Computed values

LiCrSi2O6 (space group P21/c); r2SCAN+U; ΔE to next VB (same spin) 0.00 eV
TaNb2In (space group P4/mmm); r²SCAN; worst-axis resistivity scaling figure of merit ρ_0 × λ 26.3 ×10⁻¹⁶ Ω m²
Ba2CuAu3Sn4 (space group P-4m2); r²SCAN; width of the energy range where the principal components of Re ε differ in sign 0.00 eV; average imaginary part of the interband relative permittivity (800–2500 nm) 23
Mg5Au (space group Cmcm); r²SCAN; real part of the dielectric constant at a wavelength of 633 nm -25; optical dielectric constant (imaginary part, 633 nm) 13
CaSnF6 (space group R-3); r2SCAN shifted to the HSE06 gap; direct absorption onset at α = 1 μm⁻¹ 8.56 eV; computed blueshift of the absorption onset from the bandgap 0.41 eV; direct absorption onset at α = 10 μm⁻¹ 8.81 eV; direct contribution to the absorption coefficient at 589 nm 0.00 per μm; maximum theoretical PV efficiency for a 0.5-micrometer-thick absorber (direct absorption only) 0.0 %
Li2NpS3 (space group C2/m); r2SCAN shifted to the HSE06 gap; computed blueshift of the absorption onset from the bandgap 0.09 eV; direct absorption onset at α = 10 μm⁻¹ 3.55 eV; direct contribution to the absorption coefficient at 589 nm 0.00 per μm; maximum theoretical PV efficiency for a 0.5-micrometer-thick absorber (direct absorption only) 10.4 %
Y2NiZn5 (space group Cmcm); r²SCAN; perceptual lightness L* 84; a* -2; CIELAB yellow-blue coordinate b* 9; C*_ab 9
C16H14FeN6S4 (space group P-1); r2SCAN+rVV10; ratio of bulk modulus to shear modulus 2.63; v_l 4.13 km/s; shear-wave speed c_s 2.07 km/s; mean sound velocity v_m 2.33 km/s; T_Debye 304 K; κ_min 0.89 W/(m K)
Ba3Cr2WO9 (space group P6_3/mmc); r2SCAN+U shifted to the HSE06 gap; direct absorption onset at α = 1 μm⁻¹ 3.45 eV; computed blueshift of the absorption onset from the bandgap 0.18 eV; direct absorption onset at α = 10 μm⁻¹ 3.65 eV; direct contribution to the absorption coefficient at 589 nm 0.00 per μm; maximum theoretical PV efficiency for a 0.5-micrometer-thick absorber (direct absorption only) 1.5 %
Nb3PdAg (space group I4mm); r²SCAN; real part of the dielectric constant at a wavelength of 633 nm 1.2; optical dielectric constant (imaginary part, 633 nm) 31
Cs2NaLiSe2 (space group Ibam); r2SCAN+rVV10; VB1–VB2 splitting 0.00 eV
K4Y3BiO8 (space group R-3m); r2SCAN shifted to the HSE06 gap + SOC; refractive index in the long-wavelength limit 1.95; high-frequency dielectric constant 3.79; index of refraction at 589 nm 2.01; birefringence Δn at long wavelengths 0.107; birefringence (λ = 589 nm) 0.115; Abbe coefficient 21
Na2USnS4 (space group P2/m); r2SCAN shifted to the HSE06 gap; refractive index n for 589 nm light polarised nearly normal to the b–c plane 2.47; principal index of refraction at λ = 589 nm with vibration direction 3° from c 2.94; RI at 589 nm (along b) 3.04
LaMg2Cu9 (space group P63/mmc); r²SCAN; average Bader volume of La 20.2 Å^3; average Bader volume of Mg 6.5 Å^3; average Bader volume of Cu 16.0 Å^3
NbCoAl (space group P-62m); r²SCAN; average Bader volume of Nb 15.0 Å^3; average Bader volume of Co 19.4 Å^3; average Bader volume of Al 8.4 Å^3
In5Bi3 (space group I4/mcm); r2SCAN+rVV10; B_0 48 GPa
PdGe2 (space group Cmce); r²SCAN; V_zz(Pd) -3.10 ×10²¹ V/m²; asymmetry parameter of the electric field gradient at Pd 0.19; absolute value of the nuclear quadrupole coupling constant of palladium 49.4 MHz; maximum palladium nuclear quadrupole resonance (NQR) frequency 14.7 MHz
C15H15ClO6 (space group P2_1); r2SCAN+rVV10; electron density-of-states effective mass 6.4 m_e; N_C (300 K) 4e+20 cm^-3; energy separation between the two lowest conduction bands 0.00 eV; hole eff. mass 16 m_e; hole density-of-states effective mass 9.9 m_e; effective density of states in the valence band at room temperature 7.8e+20 cm^-3
Tl2Ba4Cu2HgO10 (space group I4/mmm); r2SCAN+U; computed minimum direct energy gap 0.80 eV; computed E_gap with SO coupling 0.40 eV
La2VIr3P4 (space group P-4m2); r²SCAN; largest sphere-integrated spin magnetic moment 1.86 Bohr magnetons
Ru2MnGe (space group Fm-3m); r²SCAN; ε″ (interband, 3 eV) 21; ε″ (interband, 5 eV) 9.2
Fr2LiAcBr6 (space group Fm-3m); r2SCAN+rVV10; volume per atom 36.9 Å^3/atom
NbPtCuZn (space group F-43m); r²SCAN; elastic stiffness C11 199 GPa; elastic stiffness C12 192 GPa; elastic stiffness C44 84.9 GPa
TiAsTe (space group Immm); r²SCAN; average imaginary part of the interband relative permittivity (800–2500 nm) 30